DFT results

r²SCAN run on Sc2Au4Zn3 in C2/m finished: ε_2 at 0.5 eV excluding the intraband (Drude) term = 100, ε_2 at 0.75 eV excluding the intraband (Drude) term = 61, ε_2 at 1 eV excluding the intraband (Drude) term = 43, ε_2 at 1.25 eV excluding the intraband (Drude) term = 30, ε_2 at 1.5 eV excluding the intraband (Drude) term = 20, ε_2 at 2 eV excluding the intraband (Drude) term = 14
r²SCAN run on Sc2CuGa3 in No. 69 finished: ε_2 at 0.5 eV excluding the intraband (Drude) term = 43, ε_2 at 0.75 eV excluding the intraband (Drude) term = 19, ε_2 at 1 eV excluding the intraband (Drude) term = 16, ε_2 at 1.25 eV excluding the intraband (Drude) term = 19, ε_2 at 1.5 eV excluding the intraband (Drude) term = 19, ε_2 at 2 eV excluding the intraband (Drude) term = 15
r²SCAN run on Sc2Fe2In in C2/m finished: ε_2 at 0.5 eV excluding the intraband (Drude) term = 54, ε_2 at 0.75 eV excluding the intraband (Drude) term = 39, ε_2 at 1 eV excluding the intraband (Drude) term = 31, ε_2 at 1.25 eV excluding the intraband (Drude) term = 26, ε_2 at 1.5 eV excluding the intraband (Drude) term = 24, ε_2 at 2 eV excluding the intraband (Drude) term = 19
r²SCAN run on Ca2PtSi2 in P4/mbm finished: ε_2 at 0.5 eV excluding the intraband (Drude) term = 11, ε_2 at 0.75 eV excluding the intraband (Drude) term = 12, ε_2 at 1 eV excluding the intraband (Drude) term = 13, ε_2 at 1.25 eV excluding the intraband (Drude) term = 15, ε_2 at 1.5 eV excluding the intraband (Drude) term = 16, ε_2 at 2 eV excluding the intraband (Drude) term = 12
r²SCAN run on CaPdAl3 in No. 11 finished: ε_2 at 0.5 eV excluding the intraband (Drude) term = 76, ε_2 at 0.75 eV excluding the intraband (Drude) term = 48, ε_2 at 1 eV excluding the intraband (Drude) term = 36, ε_2 at 1.25 eV excluding the intraband (Drude) term = 22, ε_2 at 1.5 eV excluding the intraband (Drude) term = 21, ε_2 at 2 eV excluding the intraband (Drude) term = 17
r²SCAN run on Ba2PdPt4Ga3 in No. 115 finished: ε_2 at 0.5 eV excluding the intraband (Drude) term = 57, ε_2 at 0.75 eV excluding the intraband (Drude) term = 57, ε_2 at 1 eV excluding the intraband (Drude) term = 33, ε_2 at 1.25 eV excluding the intraband (Drude) term = 23, ε_2 at 1.5 eV excluding the intraband (Drude) term = 16, ε_2 at 2 eV excluding the intraband (Drude) term = 15
r²SCAN run on Sc5Rh4Ga in P4/mmm finished: ε_2 at 0.5 eV excluding the intraband (Drude) term = 89, ε_2 at 0.75 eV excluding the intraband (Drude) term = 62, ε_2 at 1 eV excluding the intraband (Drude) term = 42, ε_2 at 1.25 eV excluding the intraband (Drude) term = 26, ε_2 at 1.5 eV excluding the intraband (Drude) term = 21, ε_2 at 2 eV excluding the intraband (Drude) term = 12
r²SCAN run on Nb2FePt in No. 123 finished: ε_2 at 0.5 eV excluding the intraband (Drude) term = 70, ε_2 at 0.75 eV excluding the intraband (Drude) term = 67, ε_2 at 1 eV excluding the intraband (Drude) term = 57, ε_2 at 1.25 eV excluding the intraband (Drude) term = 43, ε_2 at 1.5 eV excluding the intraband (Drude) term = 34, ε_2 at 2 eV excluding the intraband (Drude) term = 24